C_i at the (101) twin boundary in NiSi (MnP structure), solute coverage 0.99 atoms/nm² by r2SCAN (remark: not checked against measurements; a lower structure may exist) => segregation energy from the same sort of site in bulk NiSi (negative if bound) at the most stable site -1.35 eV